First-principles data

Q: What does DFT-HSE06 give for Au2RaBr6 (Immm) (remark: doubtful: it relaxed to a cell whose proportions differ from the given one's by over 8%)?
A: The electronic density of states near the Fermi level (within about 0.2 eV) is 0.106 states/eV per atom.

Task: estimate the DFT-PBEsol result for Cu4Si (I-42m).
Answer: formation enthalpy 0.07 eV per atom

Task: estimate the SOGGA result for Ru5Ge (P2/m) (+2% uniaxial strain along [010]).
Answer: atomic volume 13.5 A^3/atom

Task: estimate the DFT-r2SCAN result for CaSrZnN2 (I4mm).
Answer: calculated band gap E_g 1.10 eV

Task: estimate the DFT-HSE06 result for K3P (potassium phosphide) (P63/mmc).
Answer: unit-cell parameter a 5.693 Å, length of lattice vector c 10.07 Å, ρ 1.742 g/cc and avg. NN distance r_NN 3.304 Å
Measurements on it find a = 5.691, c = 10.05 Å (Na3As type).

Task: estimate the DFT-PBEsol result for TiCrC2 (R3m).
Answer: atomic volume 9.0 A^3/atom

Task: estimate the BEEF-vdW result for InLa3Ag2 (P4/mmm) (constrained to the Mg2La3In lattice) (remark: doubtful: the average over energy may be far from the value at the Fermi level itself, and can even change the other way).
Answer: electronic density of states near the Fermi level (within about 0.2 eV) 1.251 states/eV per atom

Task: estimate the DFT-PBEsol result for MoSc2O6 (I-42m).
Answer: calculated E_g^dir 3.279 eV

Q: What does DFT-r2SCAN give for Al3Ru2 (I4/mmm) (-3% isotropic strain within the (110) plane)?
A: The strain perpendicular to the (110) plane is 1.773 %.

Q: What does DFT-r2SCAN give for 3R-silver gallium oxide (+2% [11-20] uniaxial strain)?
A: The minimum optical phonon frequency ω_min at the Γ point (imaginary modes negative) is 81.23 1/cm.

Task: estimate the r²SCAN+D3(BJ) result for Al3As3Si3SeS2 (P31m).
Answer: formation enthalpy -0.55 eV per atom

Task: estimate the DFT-r2SCAN result for GaVO4 (gallium vanadate) (I-4) (under 6 GPa pressure) (remark: without LO-TO splitting).
Answer: highest phonon wavenumber at q = 0 (without LO–TO splitting) 901 1/cm